First-principles data

Within r2SCAN, Ca2AuGa3Al4 (space group P-4m2) is found to have a cell volume per atom of 19.8 A^3/atom.
Within r2SCAN, Ni2AuIn2 (space group P4/mbm) is found to have a cell volume per atom of 16.0 A^3/atom.
Within r2SCAN, BaCoIn6 (space group P4/mmm) is found to have a cell volume per atom of 26.3 A^3/atom.
Within r2SCAN, LaAlSn2 (space group P4/mmm) is found to have a cell volume per atom of 25.8 A^3/atom.
Within r2SCAN+rVV10, RbBiBeS3 (space group P21/m) is found to have a cell volume per atom of 26.5 A^3/atom.
Within r2SCAN, MgPd6Sb2 (space group P-62m) is found to have a cell volume per atom of 16.6 A^3/atom.
ZrIr4Zn2Ge (space group P4/mmm) was studied in r2SCAN, where its cell volume per atom equals 14.7 A^3/atom.
Within r2SCAN, Mo3Mn3B4 (space group Amm2) is found to have a cell volume per atom of 10.3 A^3/atom.